Computed values

* hexagonal Nb5N6 (P6_3/mcm, No. 193), dilute solid solution of silicon: DFT (r2SCAN) (remark: it replaces Nb; with a chemical potential of -1.92 eV for the replaced atom) enthalpy of solution from the pure element 0.13 eV
* BaUO4 (Pbcm), (010) surface, ending in half a plane of O over Ba: DFT (r2SCAN) surface energy 0.95 J m-2
* tetragonal AgIn3As2S2(001) (P-4m2, No. 115), terminated by half a plane of Ag over S, from the bulk band edges: r2SCAN+rVV10 E_vac − E_VBM 5.43 eV
* Ca2In (Pnma), (101) surface, ending in In over Ca and Ca: DFT (r2SCAN) mean in-plane tensile surface stress 0.2 N/m
* tetragonal ordered Sr0.5Ca0.5Se (P4/nmm, No. 129), thulium-for-calcium substitution, in the growth limit that most favours this defect: r2SCAN+rVV10 with HSE06 band edges (remark: further charges may be stable) formation energy (charge +1, Fermi level at VBM) -2.49 eV, formation energy (charge 0, Fermi level at VBM) 0.46 eV
* trigonal SbTeCl (P3m1, No. 156): r2SCAN+rVV10 area-normalized exfoliation energy 18.5 meV Å⁻², energy of exfoliation 92 meV/atom, electrostatic potential step across the monolayer 1.24 eV, layer thickness between outermost atomic planes 3.32 Å
* GdRh3B2 (P6/mmm), (0001) surface, ending in half a plane of Rh over GdB2: DFT (r2SCAN) avg. surface energy γs 2.09 J m-2, mean surface stress (fxx + fyy)/2 (tension positive) 1.4 N/m
* orthorhombic CuScSb2S5 (Cmc2_1, No. 36), copper vacancy: DD-RSH-CAM E(0/1-) - E_VBM 0.03 eV, E_CBM - E(0/1-) 1.66 eV
* monoclinic ordered BeGeAs1.5P0.5(11-1) (C2, No. 5), terminated by P over BeGe, from the bulk band edges: hybrid DFT (HSE06) CBM depth below vacuum 4.18 eV
* BaGa2Ge2O8 (P21/c): DFT (r2SCAN) E_f -2.21 eV per atom
* monoclinic Sr5Ge2N6 (C2/c, No. 15), oxygen-for-nitrogen substitution, 8f site, fractional coordinates 0.06, 0.46, 0.37: r2SCAN with HSE06 band edges E(1+/0) - E_VBM 2.50 eV, E_CBM - E(1+/0) 0.01 eV
* monoclinic Ba2GeO4 (P2_1/c, No. 14), oxygen interstitial, in the growth limit that most favours this defect: r2SCAN with HSE06 band edges defect formation energy at mid-gap 1.56 eV
* SiO2, Ag migration by the interstitial mechanism, α-quartz, charge +1: hybrid DFT (HSE06) (remark: this method missed its lab check) E_mig for diffusion along [0 0 1] 0.06 eV
* monoclinic ordered Hf0.5Zr0.5O2 (Pc, No. 7), tungsten-for-hafnium substitution next to an aluminum-for-hafnium substitution, atomically ordered alloy: PBE0 (remark: some electrons of Al_Hf–W_Hf(-5) may be the host's own; Al_Hf–W_Hf(-5) may not be converged; some electrons of W_Hf(-4) may be the host's own) pairing energy (Al_{Hf}¹⁻ + W_{Hf}⁴⁻ -> (Al_{Hf}-W_{Hf})⁵⁻, isolated defects minus complex) -0.09 eV
* wolframite-type MgMoO4, magnesium vacancy: r2SCAN with HSE06 band edges (remark: further charges may be stable) E(4+/3+) - E_VBM 0.11 eV, E_CBM - E(4+/3+) 3.83 eV, E(3+/2+) - E_VBM 0.86 eV, E_CBM - E(3+/2+) 3.09 eV, E(2+/2-) - E_VBM 1.40 eV, E_CBM - E(2+/2-) 2.54 eV
* monoclinic PdS2O7(12-1) (P2_1/c, No. 14), terminated by half a plane of O over 2 O, half a plane of O and SO2, from the bulk band edges: hybrid DFT (HSE06) CBM depth below vacuum 5.38 eV
* orthorhombic La6Sn2Si(001) (Amm2, No. 38), terminated by 2 La over 2 Sn: DFT (r2SCAN) WF 2.69 eV
* triclinic MoSb2O6(1-10) (P-1, No. 2), terminated by O over MoSb2, O and 2 O, from the bulk band edges: DFT (r2SCAN) E_vac − E_VBM 6.53 eV
* trigonal Mn2TiS6(0001) (P-3m1, No. 164), terminated by S over Mn, S and S, from the bulk band edges: hybrid DFT (HSE06) E_vac − E_VBM 6.03 eV
* trigonal BiSnSbO6 (P-31c, No. 163), zirconium-for-bismuth substitution, in the growth limit that most favours this defect: r2SCAN with HSE06 band edges defect formation energy at mid-gap 1.16 eV
* monoclinic HfO2 (P2_1/c, No. 14), indium-for-hafnium substitution next to a carbon-for-oxygen substitution: PBE0 (remark: the host may rearrange around C_O–In_Hf(+2)) E(3+/2+) - E_VBM 3.21 eV, E(2+/0) - E_VBM 3.50 eV
* A15 V3Ir(100), terminated by half a plane of V over V2Ir: DFT (r2SCAN) surface energy 3.26 J m-2
* SrAg2Sn2 (I4/mmm), (101) surface, ending in Sr over Ag: DFT (r2SCAN) WF 2.26 eV
* monoclinic Cd2P6O17 (P2_1/c, No. 14), cadmium interstitial, in the growth limit that most favours this defect: r2SCAN with HSE06 band edges (remark: further charges may be stable; By its imaginary polar vibration the perfect crystal would distort at 0 K, and these numbers are for the undistorted form) defect formation energy at mid-gap 2.03 eV
* triclinic BaMg2(BO3)2(010) (P-1, No. 2), terminated by O over O and MgB, from the bulk band edges: hybrid DFT (HSE06) CBM depth below vacuum 1.25 eV
* cubic TiFeRhAl (F-43m, No. 216), carbon-for-aluminum substitution, in the growth limit that most favours this defect: r2SCAN with HSE06 band edges (remark: further charges may be stable) defect formation energy at mid-gap 6.10 eV
* orthorhombic Au2O3 (Fdd2, No. 43), neodymium-for-gold substitution: r2SCAN with HSE06 band edges ZPL energy for electron capture by the +1 charge state 2.24 eV, lattice reorganization energy λ (e⁻ capture, initial q = +1) 0.21 eV, average phonon energy ⟨ħω⟩ for electron trapping at a defect of charge +1 37 meV, Huang–Rhys factor (lower bound) for electron capture in the +1 charge state 5.7, classical barrier for nonradiative electron capture in the +1 charge state 4.85 eV, photoluminescence peak energy for radiative recombination of a conduction-band electron with the defect in charge state +1 2.03 eV
* cubic Y2O3, oxygen interstitial next to a silicon-for-yttrium substitution: hybrid DFT (HSE06) (remark: the host may rearrange around Si_Y–O_i(+3)) metastable E(3+/2+) - E_VBM 0.95 eV, metastable E_CBM - E(3+/2+) 4.71 eV
* tetragonal ordered MgSn0.5Ge0.5P2 (I-4, No. 82), hydrogen at an interstitial site: r2SCAN with HSE06 band edges ZPL energy for electron capture by the 0 charge state 1.20 eV, lattice reorganization energy λ (e⁻ capture, initial q = 0) 0.87 eV
* monoclinic InGeIBr4 (C2/m, No. 12): hybrid DFT (HSE06) calculated electronic band gap of a single layer 3.02 eV
* tetragonal MgTaIr2(101) (I4/mmm, No. 139), terminated by half a plane of Mg over Ir: DFT (r2SCAN) perpendicular relaxation of the outermost magnesium atoms away from the slab's central plane 0.07 Å
* rhombohedral Ba2CaB6O12(0001) (R-3c, No. 167), terminated by Ba over B3O6, from the bulk band edges: DFT (r2SCAN) CBM depth below vacuum 0.10 eV